DFT results

7.6 HCl/nm² adsorbed on hydroxylated monoclinic HfO2(001) with an initial bridging-OH coverage of 7.6 nm⁻², cell area 1.05 nm² / r2SCAN+rVV10 / average Bader charge, before surface modification, on surface O atoms that receive 1 added H: -1.28 e / average Bader charge on surface O atoms with 1 added H, after surface modification: -1.30 e / mean O–Hf back-bond length before modification, for back bonds that stay intact, surface O bonded to 1 of the added H: 1.985 Å / mean d(O–Hf) of intact back bonds, post-modification, surface O with 1 added H: 2.126 Å